Calculations on Ga at the Zn position in ZnBa₂As₂ (space group C2/c) (1 out of 6) with DFT-LDA (remark: doubtful) yield a net spin magnetization integrated over the cell of 0.000 Bohr magnetons and a highest spin magnetic moment among all atomic sites of 0.000 Bohr magnetons.

Calculations on Rh at the Zn position in orthorhombic zinc silicon nitride (space group Pna2₁) (1 out of 8) with r2SCAN+D3(BJ) yield a net spin magnetization integrated over the cell of 3 Bohr magnetons and a highest spin magnetic moment among all atomic sites of 1.775 Bohr magnetons.

Calculations on Ti at the Cu position in 3R-copper indium oxide (1 out of 7) with r²SCAN (remark: doubtful: the moment doesn't fit the electron count, so bands are partly filled on this k-mesh) yield a net spin magnetization integrated over the cell of 2.333 Bohr magnetons and a highest spin magnetic moment among all atomic sites of 1.124 Bohr magnetons.

Calculations on Be at the Bi position in bismuth oxyselenide (space group I4/mmm) (1 out of 10) with LAK (remark: doubtful) yield a net spin magnetization integrated over the cell of 0.000 Bohr magnetons and a highest spin magnetic moment among all atomic sites of 0.000 Bohr magnetons.

Calculations on a neutral Sc-site vacancy in Sc₂CaSiN₄ (space group Cmcm) (calculated in a cell of 48 atoms) with PBEsol+SOC (remark: doubtful: the moment doesn't fit the electron count, so bands are partly filled on this k-mesh) yield a net spin magnetization integrated over the cell of 2.348 Bohr magnetons, a highest spin magnetic moment among all atomic sites of 0.370 Bohr magnetons and a largest absolute orbital contribution to an atom's magnetic moment of 0.001 Bohr magnetons.

With r²SCAN, we obtain for a neutral Cs-site vacancy in AgLuCs₂Cl₆ (space group Fm3̄m) (calculated in a cell of 40 atoms) a net spin magnetization integrated over the cell of 1 Bohr magnetons and a highest spin magnetic moment among all atomic sites of 0.115 Bohr magnetons.

With r2SCAN+D3(BJ), we obtain for Cu substituting for Zn in Sr3ZnPtO6 (space group R-3c) (1 in 4) a net spin magnetization integrated over the cell of 1 Bohr magnetons and a highest spin magnetic moment among all atomic sites of 0.631 Bohr magnetons.

With r²SCAN, we obtain for Bi at the Se position in GaInAg₂Se₂Te₂ (space group C2) (1 out of 8) a net spin magnetization integrated over the cell of 1 Bohr magnetons and a highest spin magnetic moment among all atomic sites of 0.257 Bohr magnetons.

With r²SCAN, we obtain for Rh at the Zn position in chalcopyrite-type zinc silicon phosphide (1 out of 8) (remark: doubtful) a net spin magnetization integrated over the cell of 0.333 Bohr magnetons and a highest spin magnetic moment among all atomic sites of 0.107 Bohr magnetons.

Calculations on Sb substituting for Se in MgCd2S2Se (space group Imm2) (1 in 5) with r²SCAN yield a net spin magnetization integrated over the cell of 1 Bohr magnetons and a highest spin magnetic moment among all atomic sites of 0.312 Bohr magnetons.

Calculations on Ni at the Si position in HP3-silicon disulfide (1 out of 8) with SCAN yield a net spin magnetization integrated over the cell of 2 Bohr magnetons and a highest spin magnetic moment among all atomic sites of 0.984 Bohr magnetons.

Calculations on a neutral Li interstitial in FeRuMg₂O₆ (space group R3) (calculated in a cell of 40 atoms) with PBEsol+SOC (remark: doubtful) yield a net spin magnetization integrated over the cell of 9.024 Bohr magnetons, a highest spin magnetic moment among all atomic sites of 3.544 Bohr magnetons and a largest absolute orbital contribution to an atom's magnetic moment of 0.033 Bohr magnetons.

With GGA-PBEsol, we obtain for Pb at the Al position (13-fold site) in β-Al₉Mn₃Si (1 out of 18) (remark: doubtful: the moment doesn't fit the electron count, so bands are partly filled on this k-mesh) a net spin magnetization integrated over the cell of 6.115 Bohr magnetons and a highest spin magnetic moment among all atomic sites of 1.224 Bohr magnetons.

With r²SCAN, we obtain for Ga at the W position in cubic tungsten trioxide (1 out of 8) (remark: doubtful) a net spin magnetization integrated over the cell of 3 Bohr magnetons and a highest spin magnetic moment among all atomic sites of 0.298 Bohr magnetons.

With HISS, we obtain for a neutral Bi-on-Te antisite (site 2 of 5) in Bi₃SbSTe₅ (space group Cm) (calculated in a cell of 30 atoms) (remark: doubtful) a net spin magnetization integrated over the cell of 0.500 Bohr magnetons and a highest spin magnetic moment among all atomic sites of 0.145 Bohr magnetons.

With GGA-PBEsol, we obtain for a neutral N-site vacancy in chromium dinitride (space group P6₃/mmc) (calculated in a cell of 54 atoms) (remark: doubtful: the moment doesn't fit the electron count, so bands are partly filled on this k-mesh) a net spin magnetization integrated over the cell of 0.778 Bohr magnetons and a highest spin magnetic moment among all atomic sites of 0.111 Bohr magnetons.

Calculations on Pb at the Bi position in TaBiBa₂O₆ (space group R3̄) (1 out of 4) with revTPSS (remark: doubtful) yield a net spin magnetization integrated over the cell of 0.407 Bohr magnetons and a highest spin magnetic moment among all atomic sites of 0.097 Bohr magnetons.

Calculations on a neutral Zn-on-Te antisite (site 1 of 2) in ZnBeTe₂ (space group Pmc2₁) (calculated in a cell of 32 atoms) with optB88-vdW+U yield a net spin magnetization integrated over the cell of 1.998 Bohr magnetons.

With HSE, we obtain for Zr at the Gd position (3-fold site) in Gd₃CI₃ (space group P2₁/m) (1 out of 12) a net spin magnetization integrated over the cell of 80.07 Bohr magnetons and a highest spin magnetic moment among all atomic sites of 7.150 Bohr magnetons.

Calculations on a neutral Al-site vacancy (site 3 of 4) in ordered Ga₀.₁₂₅Al₀.₈₇₅N (space group Fmm2) (calculated in a cell of 48 atoms) with HSE (remark: doubtful) yield a net spin magnetization integrated over the cell of 0.500 Bohr magnetons and a highest spin magnetic moment among all atomic sites of 0.383 Bohr magnetons.

With DFT-LDA, we obtain for Cu at the Zn position (site 1 of 3) in Zn₃Cd₅Se₆Te₂ (space group R3m) (1 out of 9) (remark: doubtful) a net spin magnetization integrated over the cell of 0.282 Bohr magnetons and a highest spin magnetic moment among all atomic sites of 0.047 Bohr magnetons.

Calculations on a neutral Sc-site vacancy (site 2 of 3) in GaSc₅N₆ (space group Pmmm) (calculated in a cell of 48 atoms) with r2SCAN+D3(BJ)-ATM (remark: doubtful: the moment doesn't fit the electron count, so bands are partly filled on this k-mesh) yield a net spin magnetization integrated over the cell of 1.182 Bohr magnetons and a highest spin magnetic moment among all atomic sites of 0.227 Bohr magnetons.

Calculations on Zr at the Ta position (site 2 of 2) in MoWTa₂O₁₁ (space group R3m) (1 out of 4) with DFT-LDA yield a net spin magnetization integrated over the cell of 0.999 Bohr magnetons and a highest spin magnetic moment among all atomic sites of 0.215 Bohr magnetons.

With GGA-PBEsol, we obtain for Pt at the Na position in NaRbS (space group P4/nmm) (1 out of 8) a net spin magnetization integrated over the cell of 0.999 Bohr magnetons and a highest spin magnetic moment among all atomic sites of 0.457 Bohr magnetons.